{"compound": "MoWS2Se2", "space_group": "Cm", "method": "GFN1-xTB (tight binding)", "remark": "doubtful: it relaxed to a cell whose proportions differ from the given one's by over 8%", "Γ-point frequency of the computational cell's topmost phonon branch [cm-1]": 404.2, "alloy formation enthalpy from the Cm parent compounds MoSSe and WSSe [meV per atom]": -21.06}
{"compound": "Cd3Zn3S2Te4", "space_group": "P3m1, trigonal", "system": "shear strain of +1.12% between the [1-100] and [0001] directions", "method": "hybrid DFT (HSE06)", "remark": "without LO-TO splitting", "ω_max(Γ) [cm-1]": 313}
{"compound": "RbScTe2", "space_group": "R-3m, rhombohedral", "system": "uniaxial strain ∥ [1-100]: +0.5%", "method": "DFT (r2SCAN)", "strain averaged over the two transverse directions [%]": -0.130}
{"compound": "LaCuNiGe2", "space_group": "I-4m2, tetragonal", "method": "PET-OMat-S (machine-learned potential)", "remark": "without LO-TO splitting", "ω_max(Γ) [cm-1]": 224}
{"compound": "MgSeO4", "space_group": "I-4", "method": "DFT (PBEsol)", "remark": "without LO-TO splitting", "ω_max(Γ) [cm-1]": 886}
{"compound": "Hg3NI3", "space_group": "Pm, monoclinic", "method": "hybrid DFT (HSE06)", "remark": "without LO-TO splitting", "ω_max(Γ) [cm-1]": 545}
{"compound": "CuGa3Bi2Te2", "space_group": "P-4m2, tetragonal", "method": "r2SCAN+rVV10", "ΔH_f [eV per atom]": -0.13}
{"compound": "GaAsO4", "space_group": "F-43m, cubic", "method": "DFT (PBEsol)", "remark": "without LO-TO splitting", "ω_max(Γ) [cm-1]": 1055}